Relaxed structures from a DFT study of interstitial H near the interface of SiO2 on the polar faces of 4H-SiC (model 3)

They can include metastable forms and reference structures, such as a clean host or a free molecule. Learned potentials proposed many of the starting structures, and made any amorphous part.

A periodic cell (C91H9O62Si119, charge +1), relaxed in r2SCAN:
281
Lattice="11.0972 0 0 -0.4268 11.089 0 -0.2774 0.1456 26.3739" pbc="T T T"
H 8.968 0.326 0.112
C 8.026 0.72 0.576
C 7.152 3.768 0.645
C 4.125 4.499 0.59
C 3.256 7.485 0.581
C 5.054 1.52 0.676
C 1.968 2.189 0.743
C 10.138 3.027 0.724
C 1.154 5.229 0.731
C 6.31 6.709 0.737
C 5.485 9.634 0.653
C 0.034 0.068 0.754
C 9.301 5.974 0.777
C 0.326 8.184 0.778
C 8.504 8.983 0.807
C 2.409 10.415 0.822
Si 3.728 2.759 1.226
Si 6.741 2.064 1.286
Si 0.748 3.515 1.337
Si 8.855 4.26 1.316
Si 5.847 4.985 1.29
Si 2.864 5.742 1.26
Si 8.027 7.199 1.33
Si 4.995 7.928 1.286
Si 4.183 10.882 1.273
Si 9.881 1.327 1.362
Si -0.104 6.465 1.36
Si 2.023 8.661 1.369
Si 10.224 9.444 1.41
Si 7.13 10.123 1.373
Si 1.643 0.55 1.618
C 9.73 1.279 3.216
C 6.746 2.013 3.162
C 3.729 2.76 3.15
C 0.752 3.501 3.223
C 8.859 4.24 3.203
C 5.864 4.979 3.176
C 2.885 5.73 3.168
C -0.096 6.462 3.24
C 8.016 7.218 3.214
C 5.007 7.938 3.182
C 7.16 10.161 3.228
C 4.169 10.888 3.182
C 2.037 8.669 3.251
C 10.176 9.427 3.277
C 1.618 0.545 3.403
Si 6.298 0.295 3.84
Si 8.44 2.522 3.842
Si 5.441 3.256 3.805
Si 2.466 4.004 3.827
Si 7.578 5.478 3.832
Si 4.584 6.213 3.825
Si 6.719 8.423 3.846
Si 3.349 1.048 3.884
Si 0.331 1.799 3.92
Si 10.57 4.742 3.86
Si 1.612 6.945 3.869
Si 9.726 7.694 3.877
Si 3.742 9.166 3.856
Si 0.769 9.886 3.946
Si 8.877 10.641 3.876
C 6.303 0.296 5.727
C 8.438 2.513 5.728
C 5.449 3.252 5.702
C 2.466 3.999 5.725
C 10.575 4.74 5.747
C 7.58 5.476 5.723
C 4.59 6.215 5.718
C 6.722 8.427 5.733
C 3.742 9.173 5.747
C 3.332 1.044 5.764
C 0.323 1.788 5.785
C 1.613 6.951 5.756
C 9.721 7.695 5.762
C 0.762 9.901 5.812
C 8.868 10.647 5.757
Si 5.869 4.983 6.346
Si 1.615 0.551 6.41
Si 9.714 1.284 6.386
Si 6.725 2.021 6.351
Si 3.746 2.773 6.367
Si 0.762 3.517 6.389
Si 8.866 4.246 6.359
Si 2.89 5.721 6.375
Si -0.093 6.465 6.391
Si 8.009 7.2 6.369
Si 5.015 7.934 6.371
Si 2.043 8.668 6.411
Si 10.145 9.413 6.415
Si 7.156 10.147 6.371
Si 4.173 10.893 6.383
C 6.723 2.018 8.226
C 3.737 2.772 8.245
C 8.873 4.248 8.234
C 5.864 4.983 8.228
C 8.014 7.202 8.247
C 1.608 0.554 8.296
C 9.717 1.279 8.255
C 0.764 3.514 8.271
C 2.885 5.723 8.262
C -0.089 6.475 8.276
C 5.011 7.932 8.255
C 2.037 8.674 8.295
C 10.146 9.419 8.299
C 7.157 10.14 8.253
C 4.165 10.891 8.259
Si 7.157 3.753 8.838
Si 10.991 0.057 8.934
Si 8.009 0.781 8.866
Si 5.005 1.536 8.874
Si 2.043 2.283 8.922
Si 10.148 3.003 8.878
Si 4.155 4.489 8.89
Si 1.183 5.239 8.917
Si 9.3 5.979 8.885
Si 6.309 6.711 8.87
Si 3.308 7.437 8.925
Si 0.331 8.196 8.949
Si 8.444 8.914 8.924
Si 5.446 9.656 8.887
Si 2.46 10.401 8.921
C 8.002 0.77 10.734
C 7.16 3.755 10.698
C 6.316 6.714 10.746
C -0.115 0.065 10.841
C 4.994 1.535 10.754
C 2.045 2.289 10.826
C 10.148 2.993 10.754
C 4.145 4.49 10.78
C 1.176 5.242 10.812
C 9.317 5.984 10.766
C 3.298 7.433 10.832
C 8.454 8.905 10.833
C 5.442 9.65 10.768
C 2.455 10.407 10.811
C 0.336 8.21 10.865
Si 6.721 2.022 11.289
Si 8.878 4.247 11.315
Si 5.873 4.986 11.314
Si 1.606 0.56 11.444
Si 9.666 1.293 11.432
Si 0.739 3.517 11.417
Si 8.022 7.159 11.442
Si 5.022 7.919 11.396
Si 7.153 10.138 11.393
Si 4.171 10.892 11.396
Si 3.76 2.78 11.473
Si 2.871 5.703 11.48
Si -0.088 6.479 11.469
Si 2.049 8.698 11.497
Si 10.148 9.438 11.52
C 6.715 2.002 13.097
C 8.903 4.258 13.135
C 5.855 4.992 13.129
C 1.605 0.593 13.325
C 0.708 3.523 13.295
C 5.027 7.887 13.268
C 7.139 10.115 13.265
C 4.189 10.888 13.277
C 9.612 1.304 13.355
C 2.864 5.682 13.438
C -0.064 6.491 13.386
C 8.026 7.115 13.368
C 2.079 8.727 13.431
C 3.791 2.786 13.451
C 10.153 9.464 13.48
Si 6.322 0.338 13.777
Si 0.238 1.8 13.848
Si 3.36 1.029 13.923
Si 8.283 2.659 13.866
Si 5.647 3.305 13.897
Si 10.511 4.763 13.89
Si 7.535 5.27 13.888
Si 4.63 6.145 13.87
Si 6.738 8.357 13.852
Si 2.387 3.92 14.048
Si 1.648 7.001 14.039
Si 9.714 7.688 14.023
Si 3.853 9.167 13.969
Si 8.777 10.665 14.003
Si 0.805 9.998 14.072
C 7.163 3.734 15.115
O 6.444 0.56 15.393
O 3.422 0.848 15.546
O 0.09 1.87 15.46
O 10.204 4.828 15.519
O 4.848 5.948 15.482
H 9.701 7.656 15.505
O 6.698 8.258 15.478
O 4.22 9.153 15.601
O 8.456 10.68 15.637
O 2.047 3.643 15.681
O 1.767 7.201 15.676
O 1.01 10.248 15.718
H 7.169 3.729 16.201
Si 1.012 2.652 16.528
Si 5.541 8.754 16.501
Si 7.108 11.106 16.455
Si 2.396 0.171 16.598
Si 10.503 4.882 17.105
Si 4.697 6.057 17.079
Si 1.852 6.758 17.23
O 1.704 1.45 17.344
O 6.295 9.959 17.287
O 7.914 1.209 17.461
O -0.001 3.432 17.52
O 0.571 5.882 17.505
O 3.164 5.872 17.495
O 5.194 7.545 17.517
O 5.505 4.878 17.809
O 2.72 10.528 17.814
O 9.305 5.485 18.023
O 1.817 7.858 18.417
Si 7.596 1.677 18.95
O 7.021 3.182 19.007
Si 5.71 4.104 19.208
Si 9.613 6.262 19.439
O 10.491 7.644 19.425
Si 2.569 10.527 19.424
O 4.451 3.171 19.62
O 6.535 0.676 19.678
Si 0.893 8.219 19.71
O 8.987 1.641 19.784
O 1.144 9.829 19.839
O 3.822 9.613 19.924
O 8.166 6.663 20.021
O 3.052 0.933 20.066
O 10.414 5.161 20.346
O 5.968 5.202 20.367
O 5.864 7.858 20.526
Si 3.836 2.176 20.752
Si 6.76 6.542 20.795
Si 4.763 8.928 21.044
O 1.34 7.617 21.163
Si 6.268 0.595 21.283
Si 9.031 1.719 21.385
O 5.021 1.541 21.664
O 2.918 3.045 21.756
Si 10.353 4.504 21.816
O 5.577 10.155 21.751
O 9.384 3.211 21.862
O 10.111 0.685 21.998
O 7.59 1.232 21.986
O 2.781 5.699 22.101
O 3.795 8.134 22.061
Si 2.446 7.276 22.29
O 0.684 4.129 22.448
O 7.107 6.387 22.381
Si 2.288 4.248 22.617
O 9.672 5.608 22.766
O 8.726 9.637 23.244
Si 8.276 6.011 23.417
Si 9.466 11.068 23.418
O 1.972 7.595 23.854
O -0.185 11.054 24.132
O 2.706 4.18 24.206
O 8.644 7.285 24.33
O 8.934 0.825 24.422
Si 8.041 8.749 24.411
O 7.833 4.895 24.482
O 6.433 8.648 24.507
O 7.041 2.463 24.594
O 5.294 4.226 24.584
O 5.826 11.117 24.605
O 3.908 9.116 24.679
O 4.046 6.427 24.753
Si 7.454 1.012 25.03
Si 3.119 7.734 25.039
Si 3.902 4.844 25.092
Si 6.758 3.927 25.163
Si 5.333 9.664 25.168
Si 0.815 0.414 25.558
O 1.355 1.984 25.7
O 8.518 9.466 25.783
O 1.727 10.559 25.775
H 4.756 1.656 25.952
H 9.903 3.161 26.001
H 0.824 5.363 26.006
H 6.047 6.855 26.015
H 9.06 6.132 26.062
H 0.046 8.341 26.054

A periodic cell (C91H9O62Si119, charge +1), relaxed in r2SCAN:
281
Lattice="11.0972 0 0 -0.4268 11.089 0 -0.2774 0.1456 26.3739" pbc="T T T"
H 8.304 11.072 0.018
C 8.097 0.724 0.586
C 7.147 3.744 0.647
C 4.122 4.494 0.593
C 3.264 7.484 0.58
C 0.04 0.053 0.743
C 5.034 1.509 0.668
C 1.965 2.181 0.742
C 10.142 3.02 0.717
C 1.156 5.223 0.732
C 6.312 6.699 0.737
C 5.498 9.638 0.661
C 9.3 5.963 0.778
C 0.327 8.173 0.778
C 8.5 8.978 0.825
C 2.41 10.405 0.824
Si 3.717 2.754 1.226
Si 9.839 1.296 1.307
Si 6.71 2.038 1.279
Si 0.742 3.505 1.333
Si 8.858 4.243 1.313
Si 5.844 4.974 1.293
Si 2.864 5.739 1.261
Si 8.027 7.188 1.331
Si 5 7.922 1.288
Si 4.177 10.874 1.277
Si -0.103 6.454 1.361
Si 2.023 8.653 1.37
Si 10.231 9.439 1.41
Si 7.126 10.115 1.415
Si 1.635 0.541 1.615
C 3.728 2.753 3.149
C 9.734 1.272 3.196
C 6.745 1.998 3.153
C 0.752 3.494 3.22
C 8.858 4.231 3.201
C 5.864 4.971 3.177
C 2.886 5.725 3.168
C -0.096 6.455 3.24
C 8.017 7.211 3.214
C 5.01 7.933 3.183
C 4.168 10.881 3.185
C 2.038 8.661 3.252
C 10.177 9.42 3.277
C 7.16 10.156 3.251
C 1.617 0.537 3.401
Si 6.294 0.289 3.849
Si 8.446 2.508 3.831
Si 5.44 3.248 3.803
Si 2.464 3.997 3.825
Si 7.58 5.468 3.831
Si 4.584 6.206 3.826
Si 3.345 1.042 3.883
Si 0.324 1.791 3.91
Si 10.57 4.733 3.858
Si 1.612 6.938 3.869
Si 9.727 7.687 3.878
Si 6.72 8.413 3.854
Si 3.741 9.159 3.857
Si 0.77 9.88 3.946
Si 8.885 10.643 3.876
C 6.302 0.29 5.732
C 8.438 2.505 5.722
C 5.45 3.245 5.699
C 2.467 3.993 5.724
C 10.575 4.733 5.746
C 7.581 5.469 5.722
C 4.59 6.209 5.718
C 6.723 8.42 5.737
C 3.742 9.166 5.748
C 3.332 1.038 5.763
C 0.323 1.782 5.78
C 1.614 6.944 5.757
C 9.721 7.689 5.763
C 0.763 9.895 5.813
C 8.871 10.642 5.758
Si 5.87 4.977 6.345
Si 1.614 0.546 6.408
Si 9.716 1.279 6.385
Si 6.727 2.016 6.35
Si 3.746 2.767 6.366
Si 0.762 3.509 6.387
Si 8.867 4.238 6.356
Si 2.891 5.715 6.375
Si -0.093 6.459 6.39
Si 8.011 7.193 6.37
Si 5.015 7.928 6.373
Si 2.043 8.662 6.412
Si 10.146 9.408 6.415
Si 7.158 10.142 6.372
Si 4.172 10.887 6.384
C 6.724 2.013 8.226
C 3.738 2.767 8.244
C 8.874 4.242 8.233
C 5.866 4.978 8.227
C 8.016 7.196 8.248
C 1.608 0.549 8.295
C 9.718 1.275 8.255
C 0.765 3.508 8.27
C 2.886 5.718 8.262
C -0.088 6.469 8.276
C 5.012 7.927 8.256
C 2.038 8.669 8.296
C 10.147 9.414 8.3
C 7.159 10.135 8.253
C 4.165 10.886 8.26
Si 7.158 3.748 8.837
Si 10.991 0.052 8.934
Si 8.01 0.777 8.865
Si 5.006 1.531 8.874
Si 2.044 2.278 8.921
Si 10.149 2.999 8.878
Si 4.156 4.484 8.889
Si 1.183 5.234 8.916
Si 9.302 5.974 8.885
Si 6.31 6.705 8.871
Si 3.309 7.432 8.926
Si 0.331 8.191 8.95
Si 8.445 8.909 8.924
Si 5.447 9.651 8.888
Si 2.46 10.396 8.921
C 8.003 0.766 10.734
C 7.162 3.751 10.698
C 6.318 6.71 10.746
C -0.114 0.061 10.841
C 4.995 1.531 10.754
C 2.046 2.285 10.826
C 10.149 2.99 10.754
C 4.147 4.486 10.78
C 1.177 5.239 10.813
C 9.318 5.979 10.767
C 3.299 7.43 10.832
C 8.455 8.901 10.834
C 5.443 9.646 10.769
C 2.455 10.403 10.811
C 0.336 8.207 10.866
Si 6.722 2.019 11.288
Si 8.88 4.243 11.316
Si 5.875 4.982 11.314
Si 1.607 0.557 11.444
Si 9.667 1.29 11.431
Si 0.74 3.513 11.417
Si 8.023 7.155 11.443
Si 5.024 7.915 11.397
Si 7.154 10.135 11.393
Si 4.171 10.888 11.395
Si 3.761 2.777 11.472
Si 2.873 5.699 11.481
Si -0.086 6.476 11.469
Si 2.05 8.694 11.498
Si 10.149 9.435 11.521
C 6.716 2 13.096
C 8.905 4.256 13.137
C 5.856 4.989 13.129
C 1.606 0.591 13.325
C 0.709 3.52 13.295
C 5.028 7.884 13.27
C 7.14 10.112 13.265
C 4.19 10.886 13.276
C 9.613 1.301 13.355
C 2.866 5.679 13.439
C -0.063 6.489 13.387
C 8.027 7.112 13.369
C 2.081 8.724 13.431
C 3.792 2.784 13.45
C 10.155 9.462 13.483
Si 6.322 0.336 13.775
Si 0.239 1.798 13.848
Si 3.361 1.027 13.922
Si 8.284 2.655 13.866
Si 5.648 3.302 13.897
Si 10.513 4.761 13.892
Si 7.536 5.267 13.889
Si 4.633 6.142 13.872
Si 6.739 8.355 13.853
Si 2.388 3.917 14.048
Si 1.65 6.998 14.04
Si 9.715 7.685 14.023
Si 3.854 9.165 13.968
Si 8.778 10.664 14.004
Si 0.807 9.995 14.074
C 7.164 3.73 15.116
O 6.441 0.557 15.391
O 3.424 0.85 15.545
O 0.09 1.871 15.461
O 10.209 4.83 15.522
O 4.852 5.946 15.485
H 9.703 7.653 15.506
O 6.699 8.259 15.479
O 4.221 9.153 15.601
O 8.456 10.683 15.638
O 2.049 3.642 15.681
O 1.769 7.199 15.677
O 1.016 10.246 15.72
H 7.169 3.725 16.201
Si 1.013 2.651 16.529
Si 5.542 8.756 16.501
Si 7.106 11.108 16.454
Si 2.4 0.172 16.598
Si 10.509 4.885 17.108
Si 4.702 6.059 17.081
Si 1.858 6.76 17.232
O 1.705 1.45 17.344
O 6.296 9.961 17.288
O 7.906 1.215 17.458
O 0.004 3.434 17.523
O 0.577 5.884 17.512
O 3.168 5.872 17.497
O 5.195 7.548 17.517
O 5.512 4.887 17.82
O 2.73 10.537 17.816
O 9.313 5.488 18.029
O 1.828 7.863 18.416
Si 7.596 1.68 18.948
O 7.027 3.187 19.016
Si 5.72 4.117 19.22
Si 9.62 6.278 19.439
O 10.503 7.656 19.423
Si 2.577 10.54 19.426
O 4.459 3.19 19.639
O 6.536 0.681 19.681
Si 0.905 8.229 19.708
O 8.991 1.637 19.775
O 1.15 9.841 19.835
O 3.825 9.624 19.931
O 8.172 6.691 20.01
O 3.063 0.945 20.07
O 5.989 5.216 20.377
O 10.407 5.186 20.367
O 5.87 7.875 20.513
Si 3.845 2.187 20.764
Si 6.772 6.567 20.79
Si 4.769 8.938 21.044
O 1.351 7.633 21.164
Si 6.276 0.6 21.287
Si 9.042 1.72 21.376
O 5.034 1.552 21.672
O 2.923 3.048 21.771
Si 10.346 4.508 21.827
O 5.58 10.163 21.76
O 9.381 3.214 21.851
O 10.136 0.696 21.982
O 7.606 1.224 21.985
O 2.778 5.703 22.101
O 3.81 8.132 22.061
Si 2.456 7.283 22.29
O 0.681 4.129 22.446
O 7.126 6.436 22.377
Si 2.283 4.254 22.622
O 9.663 5.588 22.804
O 8.729 9.671 23.25
Si 8.273 6.046 23.431
Si 9.498 11.088 23.407
O 1.992 7.607 23.855
O -0.153 11.046 24.117
O 2.687 4.196 24.213
O 8.677 7.324 24.329
O 8.988 0.865 24.415
Si 8.048 8.777 24.409
O 7.771 4.975 24.512
O 6.441 8.66 24.497
O 7.1 2.506 24.566
O 5.268 4.182 24.591
O 5.888 11.141 24.642
O 3.933 9.127 24.686
O 4.061 6.425 24.755
Si 7.514 1.064 25.022
Si 3.14 7.741 25.04
Si 3.893 4.843 25.097
Si 6.745 3.942 25.167
Si 5.357 9.684 25.174
Si 0.825 0.401 25.556
O 1.364 1.972 25.698
O 8.488 9.503 25.798
O 1.739 10.547 25.775
H 4.733 1.644 25.944
H 9.905 3.174 25.993
H 0.825 5.359 26.006
H 6.049 6.847 26.015
H 9.062 6.122 26.064
H 0.05 8.33 26.054

A periodic cell (C91H9O62Si119, charge +1), relaxed in r2SCAN:
281
Lattice="11.0972 0 0 -0.4268 11.089 0 -0.2774 0.1456 26.3739" pbc="T T T"
C 7.151 3.757 0.634
C 4.132 4.518 0.601
C 3.293 7.508 0.569
C 5.541 9.703 0.596
C 0.057 0.078 0.746
C 5.052 1.552 0.688
C 10.157 3.023 0.73
C 1.174 5.242 0.737
C 6.337 6.73 0.722
C 8.079 0.811 0.813
C 1.984 2.21 0.757
C 9.319 5.976 0.778
C 0.352 8.191 0.782
C 8.54 8.998 0.81
C 2.433 10.431 0.82
Si 3.737 2.774 1.239
Si 9.813 1.291 1.33
Si 6.757 2.04 1.317
Si 0.749 3.521 1.339
Si 8.87 4.251 1.303
Si 5.868 4.999 1.28
Si 2.881 5.763 1.265
Si 8.055 7.217 1.328
Si 5.04 7.974 1.254
Si 4.208 10.915 1.26
Si -0.086 6.473 1.363
Si 2.047 8.679 1.363
Si 10.254 9.464 1.407
Si 7.203 10.193 1.371
Si 1.651 0.566 1.621
C 9.764 1.296 3.229
C 6.745 2.043 3.2
C 3.743 2.78 3.16
C 0.768 3.517 3.227
C 8.87 4.249 3.199
C 5.882 4.997 3.169
C 2.904 5.751 3.168
C -0.079 6.476 3.243
C 8.036 7.231 3.213
C 5.034 7.968 3.159
C 2.06 8.684 3.247
C 7.182 10.169 3.237
C 4.191 10.905 3.177
C 10.198 9.443 3.278
C 1.637 0.56 3.406
Si 6.321 0.313 3.842
Si 8.459 2.527 3.841
Si 5.457 3.275 3.817
Si 2.479 4.021 3.826
Si 7.597 5.49 3.825
Si 4.606 6.238 3.809
Si 6.743 8.444 3.841
Si 3.764 9.186 3.845
Si 3.368 1.064 3.88
Si 0.34 1.813 3.92
Si 10.582 4.752 3.855
Si 1.629 6.962 3.865
Si 9.745 7.712 3.873
Si 0.789 9.902 3.943
Si 8.9 10.666 3.877
C 6.319 0.308 5.734
C 8.455 2.527 5.735
C 5.46 3.274 5.714
C 2.481 4.016 5.727
C 10.588 4.753 5.748
C 7.596 5.489 5.722
C 4.607 6.234 5.71
C 6.738 8.439 5.734
C 3.76 9.187 5.742
C 3.35 1.059 5.765
C 0.344 1.803 5.792
C 1.629 6.966 5.756
C 9.736 7.709 5.763
C 0.78 9.915 5.814
C 8.886 10.66 5.764
Si 6.741 2.037 6.348
Si 5.883 5.001 6.343
Si 1.632 0.566 6.407
Si 9.732 1.298 6.385
Si 3.76 2.789 6.367
Si 0.777 3.53 6.387
Si 8.88 4.258 6.356
Si 2.907 5.737 6.369
Si -0.079 6.478 6.385
Si 8.024 7.213 6.364
Si 5.032 7.95 6.365
Si 2.06 8.683 6.406
Si 10.161 9.428 6.412
Si 7.173 10.161 6.368
Si 4.191 10.907 6.38
C 6.735 2.03 8.23
C 3.749 2.784 8.248
C 8.886 4.261 8.237
C 5.878 4.999 8.23
C 8.028 7.214 8.248
C 1.622 0.565 8.298
C 9.731 1.292 8.259
C 0.777 3.527 8.274
C 2.9 5.737 8.261
C -0.075 6.487 8.276
C 5.025 7.945 8.255
C 2.052 8.686 8.295
C 10.161 9.431 8.301
C 7.171 10.152 8.255
C 4.178 10.902 8.261
Si 7.169 3.765 8.835
Si -0.093 0.069 8.931
Si 8.022 0.793 8.863
Si 5.018 1.548 8.871
Si 2.056 2.295 8.919
Si 10.161 3.016 8.875
Si 4.168 4.501 8.887
Si 1.196 5.252 8.912
Si 9.314 5.991 8.881
Si 6.322 6.724 8.868
Si 3.322 7.45 8.921
Si 0.345 8.207 8.944
Si 8.457 8.927 8.919
Si 5.459 9.668 8.884
Si 2.473 10.413 8.917
C 8.013 0.78 10.736
C 7.17 3.766 10.7
C 6.327 6.725 10.748
C -0.103 0.075 10.842
C 5.005 1.545 10.757
C 2.056 2.299 10.828
C 10.159 3.004 10.755
C 4.156 4.5 10.783
C 1.187 5.253 10.813
C 9.327 5.994 10.767
C 3.31 7.444 10.833
C 8.465 8.916 10.834
C 5.453 9.66 10.771
C 2.466 10.416 10.812
C 0.347 8.22 10.866
Si 6.732 2.033 11.286
Si 8.888 4.257 11.31
Si 5.884 4.997 11.312
Si 1.617 0.57 11.44
Si 9.677 1.304 11.427
Si 0.75 3.526 11.412
Si 8.033 7.17 11.438
Si 5.033 7.929 11.394
Si 7.164 10.149 11.389
Si 4.181 10.902 11.392
Si 3.771 2.789 11.469
Si 2.881 5.714 11.476
Si -0.077 6.489 11.463
Si 2.059 8.707 11.493
Si 10.158 9.448 11.514
C 6.724 2.011 13.099
C 8.911 4.267 13.133
C 5.863 5.001 13.132
C 1.615 0.6 13.325
C 0.719 3.53 13.296
C 5.035 7.895 13.273
C 7.148 10.124 13.268
C 4.197 10.896 13.278
C 9.622 1.313 13.356
C 2.871 5.691 13.443
C -0.058 6.498 13.386
C 8.034 7.124 13.37
C 2.086 8.734 13.433
C 3.8 2.793 13.457
C 10.16 9.472 13.48
Si 6.329 0.347 13.771
Si 0.249 1.806 13.842
Si 6.747 8.366 13.85
Si 3.368 1.035 13.922
Si 8.293 2.667 13.863
Si 5.655 3.314 13.896
Si 10.52 4.769 13.881
Si 7.544 5.28 13.885
Si 4.637 6.153 13.869
Si 2.397 3.929 14.045
Si 1.651 7.009 14.037
Si 9.722 7.695 14.02
Si 3.858 9.175 13.965
Si 8.787 10.674 13.998
Si 0.809 10.004 14.064
C 7.173 3.743 15.116
O 6.443 0.563 15.394
O 0.108 1.869 15.459
O 10.212 4.819 15.515
O 4.844 5.949 15.489
H 9.71 7.662 15.504
O 6.704 8.268 15.481
O 3.426 0.842 15.55
O 4.219 9.159 15.605
O 8.465 10.692 15.642
O 2.06 3.653 15.687
O 1.75 7.209 15.683
O 1 10.251 15.716
H 7.179 3.743 16.202
Si 7.108 11.099 16.442
Si 1.029 2.654 16.521
Si 5.541 8.756 16.495
Si 2.387 0.17 16.588
Si 10.503 4.863 17.096
Si 4.678 6.069 17.078
Si 1.826 6.762 17.232
O 1.716 1.454 17.349
O 6.294 9.962 17.292
O 7.898 1.201 17.473
O 0.012 3.422 17.523
O 0.548 5.881 17.517
O 3.146 5.891 17.506
O 5.19 7.55 17.518
O 5.46 4.884 17.84
O 2.681 10.511 17.82
O 9.29 5.423 18.026
O 1.778 7.845 18.441
Si 7.529 1.674 18.934
O 6.937 3.156 19.031
Si 5.632 4.098 19.227
Si 9.576 6.184 19.448
Si 2.496 10.496 19.42
O 10.455 7.565 19.466
O 4.379 3.15 19.639
O 6.513 0.641 19.691
Si 0.845 8.181 19.731
O 8.876 1.613 19.839
O 1.073 9.802 19.844
O 3.761 9.596 19.933
O 8.118 6.585 20.005
O 2.988 0.9 20.083
O 10.334 5.053 20.368
O 5.912 5.157 20.416
O 5.826 7.815 20.456
Si 3.745 2.16 20.759
Si 6.72 6.508 20.791
Si 4.704 8.839 21
Si 6.121 0.494 21.231
O 1.295 7.616 21.195
Si 9.052 1.657 21.405
O 4.961 1.502 21.655
O 5.532 10.072 21.715
O 2.857 3.005 21.795
O 10.085 0.55 21.901
Si 10.293 4.448 21.86
O 9.329 3.119 21.953
O 3.777 8.036 22.026
O 7.478 1.126 22.133
O 2.681 5.653 22.096
Si 2.401 7.237 22.313
O 7.064 6.424 22.376
O 0.617 4.057 22.488
Si 2.223 4.213 22.666
O 9.585 5.55 22.77
O 8.894 9.528 23.233
Si 8.207 6.011 23.432
Si 9.568 10.982 23.379
Si 7.351 1.074 23.891
O 1.988 7.595 23.871
O -0.123 11.146 24.102
O 8.889 0.757 24.211
O 2.66 4.179 24.234
O 8.639 7.253 24.344
O 5.756 11.169 24.34
O 7.098 2.504 24.435
Si 8.123 8.745 24.438
O 7.719 4.928 24.488
O 6.513 8.759 24.453
O 5.23 4.108 24.599
O 3.976 9.089 24.63
O 4.058 6.395 24.724
Si 3.166 7.73 25.043
Si 3.883 4.823 25.117
Si 5.372 9.736 25.107
Si 6.718 3.886 25.172
Si 0.842 0.44 25.581
O 1.389 2.005 25.705
O 8.612 9.454 25.784
O 1.754 10.575 25.764
H 4.788 1.687 25.963
H 9.911 3.162 26.005
H 0.838 5.378 26.012
H 6.088 6.868 26
H 7.865 0.914 26.108
H 9.086 6.135 26.064
H 0.071 8.348 26.059
